Ca2Pd4Ge3Sb [P-4m2]
functional: r2SCAN
Fermi-level density of states g(E_F) in the presence of SOC: 0.44 per eV per atom

K2Na3P3O10 [C2/c]
functional: r2SCAN
b-axis hole effective mass: 2.1 m₀
hole effective mass along [100]: 2.2 m₀

Sr2NiPd3As4 [P-4m2]
functional: HSE06
calculated E_g: 0.00 eV

KCdSeF [P6_3mc]
functional: r²SCAN+rVV10
E_hull: 39 meV atom⁻¹
cohesive energy: 3.27 eV per atom
mass per unit volume: 4.19 g/cm^3

TbFe2Ge2 [I4/mmm]
functional: r2SCAN
partial DOS of Tb 5d states at E_F per eV and Tb atom: 0.35
partial DOS of Fe 3d states at E_F per eV and Fe atom: 0.42
partial DOS of Ge 4s states at E_F per eV and Ge atom: 0.015
partial DOS of Ge 4p states at E_F per eV and Ge atom: 0.15

Ca2Ni6P5 [I4/mmm]
functional: r2SCAN
ε_2 at 0.5 eV excluding the intraband (Drude) term: 62
ε_2 at 0.75 eV excluding the intraband (Drude) term: 35
ε_2 at 1 eV excluding the intraband (Drude) term: 23
ε_2 at 1.25 eV excluding the intraband (Drude) term: 15
ε_2 at 1.5 eV excluding the intraband (Drude) term: 12
ε_2 at 2 eV excluding the intraband (Drude) term: 11

C8H6CrO3 [P2_1/c]
functional: r2SCAN
r2SCAN band gap without spin-orbit coupling: 3.65 eV

EuAl2Cl8 [P2/c]
functional: r²SCAN+rVV10
C46: 0.1 GPa

ZrNi9Sn2 [P4/mmm]
functional: r2SCAN
bulk elastic modulus: 187 GPa

Rb3CeF6 [P2_1/c]
functional: r²SCAN+U
electron occupation of the 4p subshell per rubidium atom: 6.0
occupied Rb 4p band center relative to the valence band maximum: -11.54 eV
electron occupation of the 5d subshell per cerium atom: 1.0
occupied Ce 5d band center relative to the valence band maximum: -5.84 eV
electron occupation of the 4f subshell per cerium atom: 1.2
occupied Ce 4f band center relative to the valence band maximum: -0.47 eV

C17H11NO [Pc]
functional: r²SCAN+rVV10
hole effective mass along [100]: 1.4 m₀
b-axis hole effective mass: 17 m₀
c-axis hole effective mass: 35 m₀

TiFe2Pt3 [Pmmm]
functional: r2SCAN
partial DOS of Ti 3d states at E_F per eV and Ti atom: 0.73
partial DOS of Fe 3d states at E_F per eV and Fe atom: 0.51
partial DOS of Pt 5d states at E_F per eV and Pt atom: 0.19

LaGd3S6 [P2_1/m]
functional: r2SCAN
hole effective mass m_h* at 4° to the [10−1] axis: 0.38 m₀
b-axis hole effective mass: 1.3 m₀
hole effective mass m_h* at 5° to the [101] axis: 2.0 m₀

Au14GeSb [Amm2]
functional: r2SCAN
Fermi-level density of states g(E_F) in the presence of SOC: 0.27 per eV per atom

Tb2Al3Si2 [C2/m]
functional: r2SCAN
ω_p: 4.25 eV
Fermi-surface rms average of v_F: 6.99 ×10⁵ m/s
product of electrical resistivity ρ and carrier mean free path λ: 20.1 ×10⁻¹⁶ Ω m²
minimum plasma frequency: 3.82 eV
maximum plasma energy ħω_p: 4.54 eV
best-axis ρλ: 18.2 ×10⁻¹⁶ Ω m²

Rb2U3TcO12 [R-3m]
functional: r2SCAN
volume: 17.9 Å³ per atom

UIr3B2 [P6/mmm]
functional: r2SCAN
L* value: 80
CIELAB a*: 1
b* value: 2
CIELAB chroma: 2

Mn2WO5 [C2/c]
functional: r²SCAN+U
C46: -1.4 GPa

BaSn2 [P-3m1]
functional: r2SCAN
formation energy: -0.70 eV per atom

La10Bi8O27 [P1]
functional: r2SCAN
⟨q_Bader⟩(La): 2.17 e
⟨q_Bader⟩(Bi): 1.73 e
⟨q_Bader⟩(O): -1.32 e

Ca2AlNbO6 [C2/m]
functional: r2SCAN
EFG V_zz (Ca): -2.16 ×10²¹ V/m²
electric field gradient asymmetry η at the calcium nucleus: 0.42
magnitude of the Ca quadrupole coupling constant: 2.13 MHz
frequency of the uppermost Ca NQR line: 0.449 MHz
EFG V_zz (Al): -0.21 ×10²¹ V/m²
electric field gradient asymmetry η at the aluminum nucleus: 0.72

RhSbS4 [C2/m]
functional: r²SCAN+rVV10
hole DOS effective mass: 4.2 m₀
effective density of states in the valence band at 300 K: 2.2e+20 cm^-3
energy separation ΔE to the next valence band: 0.23 eV

Fe3Al2 [Fdd2]
functional: r2SCAN
ω_p: 4.10 eV
Fermi-surface rms average of v_F: 4.10 ×10⁵ m/s
product of electrical resistivity ρ and carrier mean free path λ: 16.5 ×10⁻¹⁶ Ω m²
minimum plasma frequency: 3.88 eV
maximum plasma energy ħω_p: 4.42 eV
best-axis ρλ: 13.9 ×10⁻¹⁶ Ω m²

Sc6AsN2S3 [C2/m]
functional: r2SCAN
⟨q_Bader⟩(Sc): 1.69 e
⟨q_Bader⟩(As): -1.70 e
⟨q_Bader⟩(N): -2.03 e
⟨q_Bader⟩(S): -1.47 e